DFT results

| formula | space group | theory | result |
|---|---|---|---|
| cubic TiVFe4 | F-43m, cubic | r2SCAN | electric field gradient V_zz at Ti 0.00 ×10²¹ V/m²; electric field gradient V_zz at V 0.00 ×10²¹ V/m²; electric field gradient V_zz at Fe -6.53 ×10²¹ V/m²; η_Q(Fe) 0.00 |
| orthorhombic MgPdAl | Pnma, orthorhombic | r2SCAN | electric field gradient V_zz at Mg 0.84 ×10²¹ V/m²; η_Q(Mg) 0.65; Mg NQCC (absolute value) 4.02 MHz; frequency of the uppermost Mg NQR line 1.13 MHz; electric field gradient V_zz at Pd 4.65 ×10²¹ V/m²; η_Q(Pd) 0.01 |